Computed values

crystal & space group & method & calculated band gap with spin-orbit coupling [eV] \\
\hline
Ca2Pt3Si & R-3m & DFT (r2SCAN) & 0.00 \\
CuAu4Al2 & R-3m & DFT (r2SCAN) & 0.00 \\
Ta4AuZnC2 & P-6m2 & DFT (r2SCAN) & 0.00 \\
Ac4Al3VO12 & Im-3m & hybrid DFT (HSE06) & 3.05 \\
HfZr2Pd & P4/mmm & DFT (r2SCAN) & 0.00 \\
Sr2InGaN & P21/m & hybrid DFT (HSE06) & 0.00 \\
Y4FeSn & P-1 & DFT (r2SCAN) & 0.00 \\
Zr6NiSn2 & P-62m & DFT (r2SCAN) & 0.00 \\
Y3SbAs2 & Immm & hybrid DFT (HSE06) & 0.00 \\
YbGe(PO4)2 & C2/c & DFT (r2SCAN) & 0.00 \\
TaNb5Mo6 & Immm & DFT (r2SCAN) & 0.00 \\
Eu3TaAs3O & Pnma & r²SCAN+rVV10 & 0.00 \\
Mg10TiSnO8(BO3)4 & C2/m & hybrid DFT (HSE06) & 5.22 \\
Hf2ZrNbO & P4/mmm & DFT (r2SCAN) & 0.00 \\
MnIrGe2 & Pmmn & DFT (r2SCAN) & 0.00 \\
SrMg9Ir2 & I41/amd & DFT (r2SCAN) & 0.00 \\